DFT results

| formula | symmetry | method | result |
|---|---|---|---|
| CrN6H18I7 | C2/m | r²SCAN+U+rVV10 | conduction-band effective mass along the bc-plane normal 2.0 mₑ; electron mass parallel to the c-axis 4.7 mₑ; m_e*[010] 21 mₑ |
| Ba3H2As4O14 | C2/c | DFT-r2SCAN | electron effective mass at 4° from [101] 0.50 mₑ; m_e*[010] 0.53 mₑ; electron effective mass at 6° from [10−1] 0.55 mₑ |
| C16H17ClN2O3 | P-1 | r²SCAN+rVV10 | m_e* along a 1.8 mₑ; electron effective mass at 2° from the normal to the ac plane 8.2 mₑ |
| Br2Cl6K3W | C2/m | r²SCAN+U+rVV10 | electron m* at 2° relative to the c axis 8.2 mₑ; m_e*[010] 8.8 mₑ; m_e* at 2° from the (100) plane normal 45 mₑ |